Na_Zn in ZnGa₂O₄ spinel (substituted fraction x = 1/8) was studied in BEEF-vdW, where its calculated largest spacing between adjacent energy levels near the Fermi level equals 2.407 eV and its calculated energy gap between occupied and unoccupied states equals 0.000 eV.